r2SCAN gives spinel CuFeRh<sub>4</sub>S<sub>8</sub> an average Bader volume per Cu atom of 14.4 Å³, an average Bader volume per Fe atom of 12.9 Å³, an average Bader volume per Rh atom of 13.7 Å³ and an average Bader volume per S atom of 19.6 Å³.
r2SCAN predicts that Na3PaF8 (Pm-3m) has an average Bader volume per Na atom of 8.1 Å³, an average Bader volume per Pa atom of 14.7 Å³ and an average Bader volume per F atom of 14.8 Å³.
r²SCAN+rVV10 predicts that K3Pb2NpSe6 (C2/m) has an average Bader volume per K atom of 21.7 Å³, an average Bader volume per Pb atom of 25.3 Å³, an average Bader volume per Np atom of 20.3 Å³ and an average Bader volume per Se atom of 37.7 Å³.
r2SCAN gives Ba<sub>2</sub>Au<sub>4</sub>AlSn<sub>3</sub> intermetallic (P-4m2, no. 115) an average Bader volume per Ba atom of 26.6 Å³, an average Bader volume per Au atom of 28.9 Å³, an average Bader volume per Al atom of 13.8 Å³ and an average Bader volume per Sn atom of 23.6 Å³.